Task: estimate the transition-state theory on rev-vdW-DF2//r2SCAN+rVV10 result for tricarbonyl(2,3-dimethylbutadiene)ruthenium adsorbed on a full inhibitor layer of trimethoxy(propyl)silane (bound by Si(nPr)(OMe)3 → SiC5H13O2* + CH3O*; 1.7 per nm²) on bare TiN(100) surface (1.78 nm² surface unit cell, gas-phase pressure of 10 Pa) (remark: not checked against measurements; its electronic state is in doubt; with estimated vibrations).
Answer: log10 of the equilibrium fractional coverage by the intact molecule, ignoring reactions (250 °C) -10.7

Q: What does transition-state theory on optB88-vdW//r2SCAN+rVV10 give for MoCl5 adsorbed on clean ruthenium (0001) surface (1.01 nm² surface unit cell, gas-phase pressure of 10 Pa) (remark: not checked against measurements)?
A: The log10 of the equilibrium fractional coverage by the intact molecule, ignoring reactions (250 °C) is 0.0.

Q: What does transition-state theory on optB88-vdW//r2SCAN+rVV10 give for bis(tert-butylimido)bis(dimethylamido)molybdenum adsorbed on a full inhibitor layer of bis(dimethylamino)dimethylsilane (bound by SiMe2(NMe2)2 → SiC6H17N2* + ½ H2; 2.0 per nm²) on bare Mo(110) (1.54 nm² cell, gas at 10 Pa) (remark: not checked against measurements; with estimated vibrations)?
A: The log10 of the equilibrium fractional coverage by the intact molecule, ignoring reactions (250 °C) is -6.9.

Q: What does transition-state theory on optB88-vdW//r2SCAN+rVV10 give for H2O adsorbed on a full inhibitor layer of pyrrole (bound by pyrrole → C4H4N* + ½ H2; 4.0 per nm²) on clean copper (111) surface (1.48 nm² surface unit cell, gas-phase pressure of 10 Pa) (remark: r2SCAN+rVV10 missed its lab check on layers' densities and losses; includes a rearrangement of the surface)?
A: The log10 of the equilibrium fractional coverage by the intact molecule, ignoring reactions (250 °C) is -8.9.

Q: What does transition-state theory on optB88-vdW//r2SCAN+rVV10 give for tetrakis(dimethylamido)zirconium adsorbed on a full inhibitor layer of acetylacetone (enol) (bound by Hacac → C5H7O2* + ½ H2; 2.7 per nm²) on bare W(110) (1.48 nm² cell, gas at 10 Pa) (remark: not checked against measurements; with estimated vibrations)?
A: The log10 of the equilibrium fractional coverage by the intact molecule, ignoring reactions (250 °C) is -6.8.

Task: estimate the transition-state theory on optB88-vdW//r2SCAN+rVV10 result for HfCl4 adsorbed on a full inhibitor layer of butanethiol (bound by BuSH + OH* → C4H9S* + H2O; 2.7 per nm²), less one molecule per cell, on amorphous TiO2 with 4.1 OH per nm² (1.46 nm² cell, gas at 10 Pa) (remark: not checked against measurements; one patch of a glass that a learned potential made; with estimated vibrations).
Answer: log10 of the equilibrium fractional coverage by the intact molecule, ignoring reactions (250 °C) 0.0

Task: estimate the transition-state theory on optB88-vdW//r2SCAN+rVV10 result for trichloro(propyl)silane adsorbed on amorphous SiO2 surface bearing 4.1 OH groups per nm² (1.45 nm² surface unit cell, gas-phase pressure of 10 Pa) (remark: not checked against measurements; one patch of a glass that a learned potential made; the slab has a lower form).
Answer: log10 of the equilibrium fractional coverage by the intact molecule, ignoring reactions (250 °C) -4.0

Task: estimate the transition-state theory on r2SCAN+rVV10 result for H2 adsorbed on AlN(0001), with NH2 on three in four of the top Al atoms and NH3 on the rest, carrying the product of Mo(CO)6 → Mo(CO)5* + CO (1.00 nm² surface unit cell, gas-phase pressure of 10 Pa) (remark: not checked against measurements; the polar slab has an unscreened field).
Answer: log10 of the equilibrium fractional coverage by the intact molecule, ignoring reactions (250 °C) -6.8

Task: estimate the transition-state theory on optB88-vdW//r2SCAN+rVV10 result for MoOCl4 adsorbed on a full inhibitor layer of aniline (bound by aniline + OH* → C6H6N* + H2O; 4.5 per nm²), less one molecule per cell, on amorphous Al2O3 with 7.2 OH per nm² (1.11 nm² cell, gas at 10 Pa) (remark: not checked against measurements; one patch of a glass that a learned potential made; the slab has a lower form; with estimated vibrations).
Answer: log10 of the equilibrium fractional coverage by the intact molecule, ignoring reactions (400 °C) -4.2

Q: What does transition-state theory on optB88-vdW//r2SCAN+rVV10 give for HfCl4 adsorbed on a full inhibitor layer of butanethiol (bound by BuSH + OH* → C4H9S* + H2O; 5.6 per nm²), less one molecule per cell, on Cu2O(100) slab with 5.6 bridge-bonded OH per nm² (native Cu oxide model) (1.43 nm² surface unit cell, gas-phase pressure of 10 Pa) (remark: not checked against measurements; with estimated vibrations)?
A: The log10 of the equilibrium fractional coverage by the intact molecule, ignoring reactions (250 °C) is -8.1.

Task: estimate the transition-state theory on HSE06-D3(BJ)//r2SCAN+rVV10 result for (1-ethyl-1,4-cyclohexadiene)(ethylbenzene)ruthenium adsorbed on amorphous Ta2O5 surface bearing 4.7 OH groups per nm² (1.27 nm² surface unit cell, gas-phase pressure of 10 Pa) (remark: not checked against measurements; one patch of a glass that a learned potential made; the slab has a lower form).
Answer: log10 of the equilibrium fractional coverage by the intact molecule, ignoring reactions (250 °C) -0.1

Q: What does transition-state theory on r2SCAN+rVV10 give for HfCl4 adsorbed on bare WC(0001), ending in W (0.88 nm² surface unit cell, gas-phase pressure of 10 Pa) (remark: not checked against measurements; a lower, reacted state exists; the adsorbed molecule has a nearly broken bond)?
A: The log10 of the equilibrium fractional coverage by the intact molecule, ignoring reactions (250 °C) is 0.0.